TlCuZn2O4 (I-42m) was studied in r²SCAN, where its formation energy equals -1.03 eV/atom. KInGaAlS4 (C2/c) was studied in HSEsol, where its formation energy equals -1.04 eV/atom. RbMn4O8 (P21/m) was studied in r²SCAN, where its formation energy equals -2.08 eV/atom. Within r²SCAN+rVV10, monazite-type CaSO4 (P21/c) is found to have a formation energy of -2.44 eV/atom. As measured, CaSO4 (anhydrite, insoluble, Cmcm) has a formation enthalpy of -2.4773 eV/atom.